formula  symmetry  case  functional  remark  result
protolytic elimination of HF from Ga(OH)F<sub>2</sub> + H<sub>2</sub>O to form Ga(OH)<sub>2</sub>F in the gas phase  -  -  ωB97X-D3(BJ)  -  length of the newly formed Ga–O bond in the first product 1.76 Å; Mayer bond order of the first product's new gallium–oxygen bond 1.20; Ga Hirshfeld charge (first product) 0.73 e; r_H–F (new bond in product 2) 0.93 Å; second-product Mayer bond order for the newly created H–F bond 0.97
diamond cubic elemental silicon  Fd-3m  Sn<sub>Si</sub>-Au<sub>Si</sub> complex, total spin moment of 1 μB in the 0 charge state and 0 μB in the -1 charge state  HSE06  such barriers missed their lab check, and real ones can be far lower  classical electron capture barrier at charge 0 from the configuration coordinate diagram 0.15 eV; Marcus activation energy for electron capture by the defect in charge state 0 0.11 eV; E<sub>b</sub> (Marcus), hole capture, q = -1 0.70 eV
the reaction cyclo[C(CHCH)CHCHCHCH]* → CHCHCHCHCCHCH* on Rh(100)  -  -  harmonic transition-state theory on r²SCAN+rVV10//rev-vdW-DF2  the same calculation in rev-vdW-DF2 missed its lab check on barriers  log10 k<sub>f</sub>(200 °C) in s⁻¹ 2.4; log10 k<sub>f</sub>(300 °C) in s⁻¹ 4.3; log10 k<sub>f</sub>(400 °C) in s⁻¹ 5.6; 300 °C reverse rate constant, log10(k/s⁻¹) 7.0
α-cristobalite SiO2(101) with 4.9 single silanols per nm²  -  band of the O-H stretch of OH bonded to Hf (the 2nd highest in wavenumber of 3 such; one mode per cell) at the reacting site before the step Hf-O-H* + InMe3 → Hf-O-InMe2* + CH4 (earlier: HfCl4 binds at O-H and loses Cl as HCl, then H2O replaces the grafted group's Cl with OH, releasing HCl (three times)), 1.6 nm² cell  PBEsol  not checked against measurements; rough, from few k-points  sum of the two in-plane components of the infrared intensity per cell 140 km/mol
the gas-phase addition RuOF4 + HF → Ru(OH)F5  -  -  ωB97M-V//ωB97X-D3(BJ)  not checked against measurements; spin-contaminated  enthalpy barrier at 298 K with respect to the free reactants on the singlet potential energy surface 172.5 kJ mol⁻¹
Mn atom dissolved interstitially in amorphous Si<sub>2</sub>N<sub>2</sub>O  -  q = +2 e, Fermi level in mid-gap, arithmetic mean over the global-minimum sites of the cells  DD-PBE0 on r²SCAN geometries  not checked against measurements; a learned potential made the glass; the guest binds to a flaw of the glass in some cells  solution energy relative to a free Mn atom -1.52 eV
C-doped GaSb (F-43m, 2.7×10²⁰ cm⁻³, 1.56% of Ga sites substituted)  -  ordered neutral dopants, r2SCAN+rVV10 lattice parameters of the pristine host, spin-orbit coupling neglected  TASK on r²SCAN geometries  not checked against measurements  calculated energy gap of the pure host crystal 0.906 eV
a-In–Ga–Zn–O with cation ratio In:Ga:Zn = 2:1:1  -  Ga atom (bonded to 4 O; 3.57 Å from the defect) at an O vacancy with one H 2.9 Å away (charge -1; as H on metal; the missing O was bonded to 2 In, 1 Ga and 1 Zn; the metals nearest to the vacant site are Ga at 1.6 Å, In at 1.9 Å, Zn at 2.3 Å, In at 2.3 Å and Zn at 3.0 Å)  LAK on r²SCAN geometries  such values missed their lab check; a learned potential made the glass; it may ionize in a larger cell; metals trap two of the electrons, and in HSE06 such forms are almost never as stable as charge +1  ⁷¹Ga C_Q -23.1 MHz
reaction Cu(P(CH3)3)(acac)* → Cu(CH3C(O)CHC(CH2)O)(P(CH3)3)* + H* on Al-terminated θ-CuAl2(001) precovered with 21.9 Cu per nm²  -  1.83 nm² cell, acac: acetylacetonate  harmonic transition-state theory on rev-vdW-DF2  this method missed its lab check on clean surfaces' barriers; the surface itself rearranges; counts from the reactant's rearranged layer; the top may be too high, as its layer is in a higher form than the reactant's; the layer is metastable; may be too fast, as any rise to the separated fragments isn't counted  log10 of the reactive sticking coefficient at 300 °C 0.0
wurtzite GaN co-doped with Mg (16.7% of cation sites) and Si (16.7% of cation sites)  -  (0001) film, -2% biaxial strain, Ga<sub>32</sub>Mg<sub>8</sub>Si<sub>8</sub>N<sub>48</sub> SQS cell, homogeneous polarization switching via the h-BN-like structure  r²SCAN+rVV10  this method missed its lab check; real films switch at far lower fields  E<sub>c</sub> (intrinsic, max. path slope, forward) 52.1 MV/cm; backward-switching intrinsic E<sub>c</sub>, from the steepest gradient of the energy–polarization path 52.5 MV/cm
Mg-for-Hf substitution at the (100)-plane 180° ferroelectric domain wall in o-phase (Pca2_1) HfO<sub>2</sub>  -  tetragonal order retained and polar layers in registry across the DW, defect charge -2, site (0, 0, 0) of the nonpolar reference cell, 1 defect/51 Å² of DW  LDA on r²SCAN+rVV10 geometries  not checked against measurements; the fixed cell favours places midway through a step; uncorrected for its images' field, which can attract the wall  defect binding energy at the domain wall, where positive values favour binding 0.030 eV
rutile tin(IV) oxide  -  Cd<sub>Sn</sub>, charge -1, spin 1/2, about C2h symmetry, nucleus: O with 2 Sn at 2.01 Å and 1 Cd at 2.16 Å, 3.05 Å from the atom with the most spin, mean of 2 alike  HSE06  -  principal component of A(¹⁷O) with the smallest absolute value -8.43 MHz; ¹⁷O A-tensor eigenvalue of intermediate magnitude -9.11 MHz; ¹⁷O A-tensor eigenvalue of largest magnitude -54.0 MHz; core-polarization contribution to the ¹⁷O isotropic hyperfine coupling constant 12.7 MHz